According to r2SCAN, alpha-B$_6$O (remark: without LO-TO splitting) has a highest phonon wavenumber at q = 0 (without LO–TO splitting) of 1156 cm-1.